LDA (VWN) gives tetragonal MgInBr2Cl (No. 123) a computed electronic band gap of 2.67 eV.